## clean (010) face of orthorhombic NiSi (Pnma, shortest axis b), Ti atom (bonded to 4 O, and to Si of the surface) of intact adsorbed Ti(OiPr)4, θ = 0.44 nm⁻²
RPBE ΔSCF on r2SCAN+rVV10 geometries results
remark: its lab check passed, but had no case like this; the thin slab distorts; the surface is metastable, as it has a lower form; partly dissociated, with a bond stretched by over 18%; its calibration, in a metal, may not carry over; less sure for a transition metal in a compound
Ti 2p3/2 binding energy (referenced to the Fermi level, calibrated to one measured line): 455.65 eV

## fluorinated monoclinic HfO2(-111), with 18.3 F per nm², surface F atom (bonded to Hf; 0.5 Å below the adsorbate-free surface's top heavy atom) beside intact adsorbed NH3, coverage 0.76 per nm²
PBEsol ΔSCF on r2SCAN+rVV10 geometries results
remark: its lab check passed, but had no case like this; the surface is metastable, as it has a lower form; a bond of the surface opens
F 1s core ionization energy (relative to the vacuum level of the surface with no adsorbate, calibrated using one experimental peak): 691.11 eV

## zincblende AsGa (F-43m), selenium on the arsenic site paired with carbon on the arsenic site, Cs-symmetric defect, net charge 0
RPBE at r2SCAN's lattice results
average C–Ga bond length (4 bonds of the defect C, 64-site supercell, single k-point): 2.047 Å

## bare (10-10) surface of AlN, ordered monolayer of the thiol C6H6S (R-SH → RS* + H*, R = phenyl, H* on a surface anion), 2-molecule cell, 2.59 molecules/nm²
BEEF-vdW on rev-vdW-DF2 geometries results
remark: not checked against measurements
average reaction energy per adsorbate (uncoated surface and gas as reference, negative = favourable): -3.00 eV

## indium gallium oxide (amorphous, 3 In per 1 Ga), O atom (bonded to 4 In; 2.97 Å from the defect) at interstitial H (charge +1; as a hydroxyl; nearest metals Ga at 2.2 Å, In at 2.6 Å, In at 2.6 Å, In at 2.7 Å and In at 2.7 Å)
LAK on r2SCAN geometries results
remark: such values missed their lab check; a learned potential made the glass
¹⁷O quadrupolar coupling constant C_Q: 2.04 MHz

## α-cristobalite SiO2(101) with 4.9 Q³ silanols/nm², Cl atom (in C6H18Cl2GeSbSi2; bonded to Ge; accepting an H bond from O; one of 2 alike) of the adsorbed product of the step O-GeCl3* + Sb(SiMe3)3 → O-GeCl2(Sb(SiMe3)2)* + SiMe3Cl (earlier: GeCl4 binds at O-H and loses Cl as HCl), θ = 0.61 nm⁻²
PBEsol ΔSCF on r2SCAN+rVV10 geometries results
remark: not checked against measurements; the product may have lower forms; less sure, as electrons probably drifted into a level that the hole pulls down
Cl 2p3/2 core-level shift (CLS) from the line of Cl bound to Ge in gas-phase GeCl4: -1.30 eV

## cubic Si (Fd-3m), Si-site Co at a full 60° dislocation, Burgers vector 1/2⟨110⟩, line along ⟨110⟩, glide plane (111), core structure: glide set, with a 5/7 ring and its core atoms paired along the line, one defect per 15.4 Å of line
dielectric-dependent r2SCAN hybrid on r2SCAN geometries results
remark: the same calculation in r2SCAN missed its lab check
binding energy to the dislocation (positive = attractive) for a mid-gap Fermi level, charge state 0 at the core and -1 in the bulk: 1.70 eV

## Cu on the Al sublattice at the Σ7 (321)[-111] symmetric tilt GB of CsCl-ordered NiAl, lowest-energy site, one solute atom per 0.92 nm²
r²SCAN results
minimum Cu-Ni distance from the solute: 2.43 Å
minimum Cu-Al distance from the solute: 2.51 Å
atoms-in-molecules (AIM) charge of the Cu solute atom: -0.33 e
copper solute atomic volume from Voronoi analysis: 11.9 Å³

## rhombohedral BaO3Ti (R3m), gold on the barium site, chemical potentials referenced to the elemental phases
rev-vdW-DF2 with HSE06 band edges results
remark: not checked against measurements
midgap formation energy: 8.53 eV
defect charge state q (E_F at midgap): -1 e

## CH3CH2I* → C2H5* + I* step on an Ru(0001) slab with 1.9 chd per nm² already adsorbed, 1.59 nm² cell, chd: 1,3-cyclohexadiene
rev-vdW-DF2 results
remark: this method missed its lab check on clean surfaces' barriers; any barrier to entering the layer is left out; further bonds break past the saddle
transition-state energy referenced to the vapour-phase reactant: -1.10 eV

## beta-Si3N4 (P63/m), Ti on Si's site next to interstitial H, net spin 1 μB at charge 0 and 0 μB at charge -1, in a metastable form at charge -1
HSE06 results
remark: a lower electronic state was found; such barriers missed their lab check, and real ones can be far lower
classical activation energy for electron capture at charge 0, from the CC diagram: 0.00 eV
Marcus-theory energy barrier to electron capture, initial charge 0: 0.01 eV

## rupture of the Si–N linkage upon OH⁻ attack on SiF3–NHSiH3 (a molecular model of silicon nitride) in aqueous media, microsolvated with 1 extra H2O, 1 mol·L⁻¹ etchant, associative (via adduct)
LC-ωPBE-D3(BJ)/SMD//B3LYP-D4 results
remark: this method missed its lab check; with so few waters the separated reactants lie too high, so the etchant seems too reactive
G_rel of the reactant complex (RC) at 25 °C, with the infinitely separated reactants set to zero: -22.1 kJ mol⁻¹
Gibbs energy change at 25 °C on going from the separated reactants to transition state 1 (Si-O formation accompanied by 2 H transfers): 21.6 kJ mol⁻¹
free energy of the adduct intermediate relative to the isolated reactants at 25 °C: -104.2 kJ mol⁻¹
ΔG_TS2 (Si-N breaking + 2 H transfers, T = 25 °C, relative to the free reactants): -33.5 kJ mol⁻¹
Gibbs free energy of the product complex relative to the separated reactants at 25 °C: -117.7 kJ mol⁻¹

## cubic RuSi (Pm-3m), I bound to the Si vacancy, I coordinated by 8 Ru and 6 Si, vacancy formation energy included, I from HI releasing H2, removed Si referenced to elemental Si
r²SCAN results
remark: not checked against measurements
solution energy without ZPE correction: 6.55 eV
dissolution energy including zero-point vibrational energy: 6.58 eV

## wz-ZnO with Y and compensating vacancies on 4.17% and 2.08% of the cation lattice sites, respectively, zero stress, single Zn45Y2O48 SQS, homogeneous polarization switching via the nonpolar h-BN-like phase
r2SCAN+rVV10 results
remark: includes an atom's hop to another site
cell volume per cation at the saddle point: 22.57 Å³
c/a ratio at the transition state: 1.289
calculated band gap (at the transition state): 1.47 eV

## hydroxylated α-Al2O3(0001) surface with 15.3 bridging OH groups per nm², Zr atom (bonded to 4 O, and to 3 O of the surface) of intact adsorbed Zr(OMe)4, θ = 0.73 nm⁻²
r2SCAN+rVV10 results
Zr-O bond length (min): 1.95 Å
d_max(Zr–O): 2.09 Å
minimum Zr–O bond distance to the substrate: 2.42 Å
longest Zr–O(surf) bond length: 2.43 Å
vertical distance above the highest heavy atom of the adsorbate-free surface: 1.9 Å

## beta-Ga2O3 (C2/m), oxygen vacancy paired with zirconium on the gallium site, Ga site with 6 O neighbours at a mean 2.00 Å and O site with 3 Ga neighbours at a mean 1.87 Å, magnetic moment 0 μ_B at q = +1 and 1 μ_B at q = 0
HISS + one-dimensional multiphonon theory with HSE06 coupling results
remark: the pair isn't bound at some charges; other routes probably dominate; such values missed their lab check badly, and real capture can be far faster
direct MPE electron capture cross section at 300 K (initial charge +1): 3.9e-20 cm²

## gaseous ZnBr, name: zinc monobromide
binary-encounter-Bethe (BEB) theory on G0W0 levels//ωB97X-D3(BJ) results
remark: not checked against measurements
electron kinetic energy at the ionisation cross-section peak (E_peak): 64 eV

## crystalline GaSb (F-43m) containing 6.25 Ge_Ga impurities per hundred Ga sites (1.1×10²¹ cm⁻³), periodic impurity array (q = 0), undoped r2SCAN+rVV10 latt. params., w/o SOC
HSE06 on r2SCAN geometries results
remark: not checked against measurements
valence-band shift ΔE_v relative to the undoped crystal, aligned at the host cores: -0.057 eV
Bloch character retained by the valence band edge: 99 %
proportion of the VBM wavefunction residing on Ge: 1.2 %
CBM shift upon doping, with host-core alignment: -0.324 eV
unfolded spectral weight of the conduction band minimum: 77 %
Ge character of the CBM: 9.5 %

## amorphous Ga-Zn oxide (Ga:Zn = 2:1), Ga atom (bonded to 4 O; 2.49 Å from the defect) at interstitial H (charge -1; as a hydroxyl; nearest metals Zn at 2.3 Å, Ga at 2.4 Å, Ga at 2.5 Å, Zn at 2.6 Å and Ga at 3.3 Å)
r²SCAN results
remark: not checked against measurements; a learned potential made the glass; it may ionize in a larger cell; metals trap two of the electrons; without the cell's charged background, about 0.2 eV higher per unit of positive charge; with the core hole its sign may differ
initial-state Ga 1s core-level binding energy shift relative to the Ga average in the defect-free film: -0.04 eV
initial-state contribution to the Ga 1s binding energy shift, referenced to the same atom with no defect present: 0.15 eV

## amorphous form of InGaZnO4, O atom (bonded to 2 Ga and 1 Zn; 3.98 Å from the defect) at an O vacancy holding one H (charge -1; as H on metal; the missing O was bonded to 2 In and 2 Zn; nearest metals Zn at 1.8 Å, Zn at 2.0 Å, In at 2.1 Å, In at 2.6 Å and Zn at 3.8 Å)
LAK on r2SCAN geometries results
remark: such values missed their lab check; a learned potential made the glass; it may ionize in a larger cell; metals trap two of the electrons, and in HSE06 such forms are almost never as stable as charge +1
¹⁷O quadrupolar coupling constant C_Q: 5.00 MHz

## near-interface Ge dangling bond (back bonds: 2 Ge, 1 O) in GeO2 on Ge(001), 0.9 Å into the Ge from interface 1, total charge 0, reaction: Ge-H + NH3 → Ge-NH2 + H2
RPBE results
remark: one path at one site in one model; the bonds that change differ from those named; an end point may not be fully relaxed; may include a change elsewhere in the stack; more than one step, with one saddle converged; the path dips below its start; not checked against measurements
E_TS − E_IS: 1.26 eV

## rocksalt PbSe, boron interstitial defect
HSE06 results
nearest-neighbour B–Se distance, charge state +3: 2.10 Å
nearest-neighbour B–Se distance, charge state +1: 2.06 Å

## F/Al(111) at a coverage of 21.8 atoms/nm², recoil ejection of AlF from the surface, kick along the outward normal to the entire AlF group with the ligands it shares with neighbours, 3 Al–Al, 5 Al–F and 1 F–Al surface bonds, Al 1.01 Å beneath the top atom, cell area 0.83 nm², 0 K
r2SCAN molecular dynamics results
remark: this method missed its lab check on differences between elements' cohesive energies; it passes close to another atom; the threshold for a recoil of one of its atoms alone could be quite different
minimum recoil energy for the Al to leave as AlF3: 12.6 eV

## substitutional Si on the C site near the SiO2/4H-SiC(1-100) interface, 1.9 Å into the 4H-SiC from interface 1, at a site bonded to 4 Si, Fermi level at the VBM of 4H-SiC, against Si and graphite
HISS results
remark: one site in one model; not checked against measurements
formation energy of the +2 charge state: 4.10 eV
formation energy of the +1 charge state: 3.70 eV
formation energy of the 0 charge state: 4.12 eV